{"formula": "amorphous InGaZnO4 of low density (4.75 g/cm³)", "case": "O atom (bonded to 1 In, 1 Ga and 1 Zn; 3.89 Å from the defect) at an O vacancy holding two H (charge 0; as two H on metals; the missing O was bonded to 1 In and 3 Zn; nearest metals Zn at 1.9 Å, In at 2.0 Å, Zn at 2.1 Å, Zn at 2.9 Å and Zn at 3.1 Å)", "xc": "HSE06 on r2SCAN geometries", "remark": "such values missed their lab check; a learned potential made the glass", "¹⁷O quadrupolar coupling constant C_Q [MHz]": 4.26}